First-principles data

According to rev-vdW-DF2, a single Sb adatom on bare Si(100), with buckled dimers (p(2×2)) (unreacted with the surface) (remark: the same calculation in r2SCAN+rVV10 missed its lab check; the intact adatom is only metastable) has a binding energy relative to the free atom (positive = bound) of 2.96 eV.
At the ωB97M-V//ωB97X-D3(BJ) level, the product complex of the gas-phase protolysis MgCp2 + HCOOH → Mg(HCOO)Cp + CpH (singlet) (remark: not checked against measurements) shows an enthalpy relative to the separated reactants at 298 K of -102.7 kJ/mol.
According to rev-vdW-DF2, the sublimation 1/2 Hf2(C8H20N2Si)4(s) → HfC16H40N4Si2(g) (C8H20N2Si has SMILES CC(C)[N-][Si](C)(C)[N-]C(C)C) (molecular crystal, sp. gr. P21/c, Z(primitive) = 4, assumed isotypic with the Zr analogue) (remark: this method missed its lab check on differences between like compounds; this functional's sublimation energies depend on the pseudopotentials) has a sublimation energy excluding zero-point and thermal contributions of 179.0 kJ/mol and an estimated sublimation enthalpy ΔH_sub at 298 K (static ΔE_sub − 2RT) of 174.1 kJ/mol.
According to ωB97X-D3(BJ), the transition state of the gas-phase protolysis MoBr4 + N2H4 → Mo(NH2NH)Br3 + HBr (triplet path) has an interatomic distance R(Mo-Br) of the cleaving bond of 2.78 Å, a Mayer bond order of the breaking Mo–Br bond of 0.45, an interatomic distance R(H-N) of the cleaving bond of 1.77 Å, a Mayer bond order of the breaking H–N bond of 0.06, a r(Mo–N) for the bond being formed of 2.04 Å and a BO_Mayer(Mo–N) of the forming bond of 1.36.
At the HISS level, an Ag_{Zr} center in monoclinic ZrO2 (total spin moment of 1 μB in the 0 charge state and 0 μB in the -1 charge state) (remark: one charge is never the lowest (negative U); the same atoms are lower as another defect; the host also self-traps holes; from an extrapolated curve; such barriers missed their lab check, and real ones can be far lower) shows a classical hole capture barrier at charge -1 from the configuration coordinate diagram of 0.01 eV.
According to r²SCAN ΔSCF on r²SCAN+rVV10 geometries, an I atom (bonded to Hf, and to Hf of the surface; I-Hf 2.95 Å, I-surface Hf 3.03 Å) of intact adsorbed HfI4 on clean (-111) face of HfO2 in the monoclinic phase (surface concentration Γ = 0.76 nm⁻²) (remark: its lab check passed, but had no case like this) has an I 3d5/2 binding energy (referenced to the vacuum level of the adsorbate-free surface, calibrated to one measured line) of 624.53 eV.
According to HSE06, an O atom (bonded to 1 Si at 1.61 Å, 1 Zr at 2.16 Å and 1 Hf at 2.60 Å; 3.0 Å from the defect's centre; 0.3 Å into the amorphous SiO2 from the interface) at an O vacancy with added Cl (charge -1; 0.6 Å into the orthorhombic Hf0.5Zr0.5O2 from the interface) in a stack of orthorhombic Hf0.5Zr0.5O2(100) film on an amorphous SiO2 substrate (remark: one small model of the interface; the alloy is an ordered stand-in) has an O IAO charge (ground state) of -0.89 e.
According to r²SCAN+rVV10, Mg,Mo-codoped polar orthorhombic HfO2 (Pca2₁) with 6.25% Mg and 6.25% Mo on the cation sites (zero external stress, one special quasi-random Hf28Mg2Mo2O64 cell, domain-wall-free switching with interchange of the spacer and polar layers) (remark: not checked against measurements; another path to the same state is lower) has a barrier height for polarization switching of 66.7 meV per formula unit.
At the r²SCAN level, O_{P}-Si_{Ga} in GaP (charge 0, Cs symmetry, local vibrational mode: the 5th highest of 6, in a phonon gap) shows a greater of the fractional contributions to the mode kinetic energy from the 2 P neighbours 2.27 Å away from the Si of the defect of 0.16, a KE(defect O)/KE(mode) of 0.15, a lesser of the fractional contributions to the mode kinetic energy from the 2 P neighbours 2.27 Å away from the Si of the defect of 0.15, a KE(defect Si)/KE(mode) of 0.13, a modal KE fraction (nearby Ga, higher value of 2) of 0.08 and a modal KE fraction (nearby Ga, lower value of 2) of 0.07.
According to r²SCAN, polar orthorhombic Hf0.5Zr0.5O2 (space group Pca2_1) with 6.25% of the cations replaced by Y and 3.12% of the anions replaced by Cl (fully relaxed, single Hf15Zr15Y2O62Cl2 SQS) has an average clamped static dielectric constant of 24.2, a static dielectric constant for E ∥ a (long axis), clamped cell of 21.1, a static relative permittivity εr along the b axis at constant strain of 25.7 and a polar-axis (c) static dielectric constant, strain-clamped of 25.8.
At the r²SCAN level, a Cr_{Zn} center in orthorhombic ordered Mg0.5Zn0.5O (space group Pmc21) (atomically ordered alloy) shows a QTAIM charge of the Cr atom with the defect in the +2 charge state of 2.00 e, a QTAIM charge of the Cr atom with the defect in the +1 charge state of 1.79 e and a QTAIM charge of the Cr atom with the defect in the 0 charge state of 1.43 e.
At the r²SCAN with HSE06 band edges level, an In_{Mg} center in cubic ordered Mg0.125Zn0.875Se (space group F-43m) (ordered alloy, at the chemical-potential limit that minimizes the defect formation energy, μ_In = 0 eV and μ_Mg = -1.58 eV referenced to the elements) (remark: not checked against measurements) shows a formation energy in the +1 charge state with the Fermi level at the valence band maximum of -1.35 eV, a formation energy in the -1 charge state with the Fermi level at the valence band maximum of 4.11 eV and a formation energy with the Fermi level at midgap of -0.11 eV.
At the r²SCAN level, V_{Zn}-V_{Zn} in zinc-blende ZnS (defect charge of -2) (remark: such values missed their lab check, which had only other elements) shows an initial-state ΔBE(S 2p) vs. defect-free crystal (single atom at r = 3.9 Å from defect center) of -1.54 eV, a mean initial-state Zn 2p binding energy shift of 2 atoms at 4.2 Å from the defect centre, relative to the pristine crystal of -0.94 eV, a mean initial-state Zn 2p binding energy shift of 2 atoms at 4.9 Å from the defect centre, relative to the pristine crystal of -0.95 eV, a mean initial-state Zn 2p binding energy shift of 2 atoms at 5.0 Å from the defect centre, relative to the pristine crystal of -0.84 eV, an initial-state ΔBE(Zn 2p) vs. defect-free crystal (single atom at r = 5.6 Å from defect center) of -0.86 eV and an initial-state ΔBE(Zn 2p) vs. defect-free crystal (single atom at r = 6.0 Å from defect center) of 0.18 eV.
According to ωB97M-V/SMD//B3LYP-D4 with no outer waters, the aqueous equilibrium [ReO3(OH)(H2O)] + H3PO4 ⇌ [ReO3(H2PO4)(H2O)2] (ligand, in any protonation state: phosphate) (remark: not checked against measurements, and ωB97M-V/SMD's mean absolute error on binding constants is 9.3 log units) has a logarithmic equilibrium constant log K at 25 °C of -1.3 and a standard molar Gibbs energy of reaction at 25 °C of 7.5 kJ/mol.
According to LAK on r²SCAN geometries, an O atom (bonded to 3 Ga; 1.94 Å from the defect) at interstitial H (charge +1; as a hydroxyl; nearest metals Ga at 2.4 Å, Ga at 2.6 Å, In at 2.7 Å, Ga at 2.8 Å and Ga at 3.0 Å) in non-crystalline In–Ga–Zn oxide with [In]:[Ga]:[Zn] = 2:3:1 (remark: such values missed their lab check; a learned potential made the glass) has a NQCC C_Q for ¹⁷O of 4.34 MHz.
At the PBEsol level, a 4-atom Nb cluster on Ag(111) (lowest form found, unreacted with the surface) (remark: the same calculation in r2SCAN+rVV10 missed its lab check; the program warned about an electronic state) shows an average energy per atom needed to remove all atoms of the cluster from the surface to vacuum as free atoms of 5.66 eV.
According to PBEsol, Fe_2 on clean tetragonal W2N(001) (β-Mo2N structure) (putative global minimum, including any reaction with the surface) (remark: the same calculation in r2SCAN+rVV10 missed its lab check; it reacts with the surface, and a lower structure may well be missing; its magnetic state differs between methods; the surface is metastable, as it has a lower form) has an Eb = [n E_adatom/slab − E_cluster/slab − (n − 1) E_slab]/n of -0.08 eV, an excess energy per atom relative to the bulk metal of 0.03 eV and an average energy per atom needed to remove all atoms of the cluster from the surface to vacuum as free atoms of 5.62 eV.
At the r²SCAN level, a Si vacancy with added 3 H near the interface of nitrided SiO2 on 4H-SiC(11-20) (2.2 Å into the 4H-SiC from interface 1) (remark: one site in one model; this method missed its lab check) shows a relaxed C-H bond length, charge 0 of 1.086 Å, a harmonic C-H stretching-mode wavenumber (q = 0) of 3130 cm-1, an anharmonic C-H stretch LVM frequency, charge state 0 of 3009 cm-1, a harmonic C–D stretching frequency, charge state 0 of 2298 cm-1 and a C-D stretch frequency including anharmonicity, defect charge 0 of 2233 cm-1.
According to HSE06, Ge on Ga's site next to a vacancy of N in wurtzite GaN (space group P63mc) (net spin 0 μB at charge +2 and 1 μB at charge +1, in a metastable form at charge +1) (remark: the pair isn't bound at some charges; such energies were too low in their lab check) has a vertical PL energy, conduction band electron captured by the defect at q = +2 of 0.20 eV, an E_abs for electron photoemission to the conduction band from q = +1 (vertical) of 1.72 eV, a vertical emission energy for recombination of a valence band hole with the defect in charge state +1 of 1.49 eV and a vertical absorption energy for exciting a valence band electron to the defect at charge +2 of 3.02 eV.
At the B2GP-PLYP-D3(BJ)//ωB97X-D3(BJ) level, the gas-phase dissociative ionization e⁻ + Co(MeCp)(C4H6) → Co(MeCp)⁺ + 1,3-C4H6 + 2 e⁻ (ligand: butadiene) (remark: not checked against measurements; the double hybrid and the other functionals disagree) shows a 0 K thermochemical threshold energy of 10.37 eV.
According to rev-vdW-DF2, an ordered monolayer of the carboxylic acid C5H10O2 (R-COOH → RCOO* + H*, R = butyl, H* on a surface anion) on bare rutile SnO2(110) (2.33 molecules per nm², 1 per cell) (remark: this kind of calculation missed its lab check; sensitive to the slab's thickness; such tilts were far too large) has an angle between the chain axis and the surface normal of 85 degrees.
According to HSE06, Mg on Ti's site next to a vacancy of O in rutile TiO2 (space group P42/mnm) (charge -1, spin 1/2, about C1 symmetry, nucleus: O with 3 Ti at 1.88 to 2.05 Å, 2.05 Å from the atom with the most spin, mean of 2 alike) has a ¹⁷O HFC principal value Aii (lowest in magnitude) of 0.59 MHz, an intermediate-magnitude principal value of the ¹⁷O hyperfine tensor of 6.95 MHz, a ¹⁷O A-tensor eigenvalue of largest magnitude of 8.06 MHz and a core spin-polarisation contribution to A_iso(¹⁷O) of -0.81 MHz.
At the r²SCAN+rVV10 level, In/Mo(211) (single adatom) (remark: this method missed its lab check on barriers; the slab's magnetism may be an artefact) shows a lowest hopping diffusion barrier of 0.279 eV and an adatom migration barrier for hopping in the second most favourable direction of 1.361 eV.
According to binary-encounter-Bethe (BEB) theory on Hartree-Fock orbitals with an ωB97M-V threshold, gaseous SiMe2(OH) (name: hydroxodimethylsilicon) (remark: this method missed its lab check) has a maximum total electron-impact ionization cross section of 10.8 Å².